DFT results

When orthorhombic CuNd₂O₄ (Fmmm, no. 69) is calculated with DFT-PBEsol, the net magnetic moment is 0.0 μB/atom. We ran PBE+U on orthorhombic CdNb₂Ni₂O₉ (Cmc2₁, no. 36) and found that its net magnetic moment is 0.1 μB/atom.